Simulation summary

[DFT-r2SCAN] CaScNi2Al4 (Amm2), (010) surface, 6.0 Å film: density of states within about 0.2 eV of the Fermi level = 0.744 states/eV per atom
[DFT-PBEsol] Pd13Pt2Au18 (P1), close pair: shortest distance between the two Pt atoms = 2.706 Å
[DFT-HSE06] NbWMo(001) (No. 12), 9.0 Å thin film: density of states within about 0.2 eV of the Fermi level = 0.534 states/eV per atom
[DFT-HSE06] Be2Si2P3As (No. 5): calculated widest gap near the Fermi level = 1.694 eV, calculated gap between filled and empty levels = 1.694 eV
[PET-OMAD-S (machine-learned potential)] CdHg4SeS4 (P1): volume = 25.9 Å³/atom
[HISS] Ba2PbF6 (No. 71): calculated smallest direct gap = 7.410 eV, hole mass (harmonic mean over directions) = 2.892 m_e
[rev-vdW-DF2] Ta2Se8ICl (P1): volume = 25.6 Å³/atom
[DFT-r2SCAN] SrPtAu11 (P-1), neutral Au vacancy (site 2 of 7), 26-atom cell, from the pure elements: defect formation energy = 0.81 eV
[HISS] uranium nitride chloride(100) (No. 129), 3.8 Å thin film (remark: doubtful): electron affinity = 2.61 eV
[DFT (LDA)] Cd4ZnSeTe4 (No. 119), neutral tellurium-on-cadmium antisite defect (next to 2 Se and 2 Te), 30-atom supercell (remark: doubtful: the moment doesn't fit the electron count, so bands are partly filled on this k-mesh): net spin moment of the cell = 1.747 μB, largest spin moment on one atom = 0.884 μB
[DFT (LDA)] tetragonal thallium monosulfide(100) (No. 140), 11.5 Å thin film (remark: doubtful: it includes the strain energy of another functional's geometry): surface energy = 0.30 J/m2
[DFT-PBEsol] Ta3Nb4Fe (No. 123), neutral tantalum vacancy defect (14-fold site), 32 atoms per supercell, pure elements as reference: defect formation energy = 2.99 eV